With SevenNet-l3i5 (machine-learned potential), we obtain for orthorhombic GeSi<sub>3</sub>O<sub>8</sub> in #47 ([001]–[100] shear strain: +2.25%) a ΔE vs. the undeformed cell of 2.256 meV per atom and a tangential stress of 3.818 GPa.

With GW (G0W0 from PBE), we obtain for tetragonal Li<sub>3</sub>PS<sub>4</sub> in #121 (at 5 GPa) a theoretical bandgap energy of 4.15 eV.

Calculations on B1 ScN (under uniaxial strain of +1.2% in the [110] direction) with PBEsol yield a ρ of 4.367 g/cc, an avg. NN distance r<sub>NN</sub> of 2.227 Å, a shortest bond length from N to its first coordination sphere of 2.227 Å, a longest N–neighbour distance in the first coordination sphere of 2.244 Å and an average strain perpendicular to the loading direction of -0.222 %. In the lab, unstrained ScN (B1, Fm-3m) shows a density of 4.21 g/cm³.

Calculations on trigonal AlGa<sub>2</sub>Sb<sub>3</sub> in #156 (+1% isotropic strain within the (10-10) plane) with PBEsol yield a lattice constant c of 21.56 Å, a ρ of 5.053 g/cc, an avg. NN distance r<sub>NN</sub> of 2.653 Å, a shortest bond length from Sb to its first coordination sphere of 2.649 Å, a longest Sb–neighbour distance in the first coordination sphere of 2.694 Å and a perpendicular strain ε<sub>⊥</sub> along the (10-10) normal of -0.581 %.

With CHGNet 0.3.0 (machine-learned potential), we obtain for hexagonal MoTiN<sub>2</sub> in #187 (+1.6% isotropic strain within the (0001) plane) a ΔE vs. the undeformed cell of 6.221 meV per atom and a mean biaxial stress (tension positive) of 5.989 GPa.

Calculations on hexagonal WP in #187 (under uniaxial strain of -2% in the [11-20] direction) with PBE yield a lattice parameter along the a axis of 3.244 Å, a lattice constant c of 3.229 Å, a ρ of 12.28 g/cc, an avg. NN distance r<sub>NN</sub> of 2.460 Å, a shortest bond length from W to its first coordination sphere of 2.460 Å and a longest W–neighbour distance in the first coordination sphere of 2.471 Å. In the lab, unstrained WP (MnP-type, Pnma) shows a density of 12.3 g/cm³.

With LDA, we obtain for tetragonal TaYO<sub>4</sub> in #119 an elastic constant C<sub>13</sub> of 131.5 GPa, an elastic constant C<sub>33</sub> of 211.2 GPa, an elastic constant C<sub>44</sub> of 4.93 GPa and a ν<sub>VRH</sub> of 0.422.

With PET-OMat-S (machine-learned potential), we obtain for rhombohedral GaInNSb in #160 a lowest zone-center optical phonon frequency (negative if imaginary) of 56.93 cm-1.

With PBE, we obtain for trigonal ZrHfSiO<sub>6</sub> in #156 a m<sub>e</sub>* of 1.54 m_0.

Calculations on monoclinic Zr<sub>2</sub>HfN<sub>3</sub> in #15 with PBE (remark: doubtful: it includes the strain energy of another functional's geometry) yield an E<sub>form</sub> of -1.93 eV atom⁻¹.

With PBEsol, we obtain for a sheet of ZnO a highest Γ-point phonon frequency of the simulation cell of 568.5 cm-1.

Calculations on rhombohedral HfSiO<sub>4</sub> in #166 (-1.5% isotropic strain within the (0001) plane) with PBE yield a m<sub>e</sub>* of 0.66 m_0.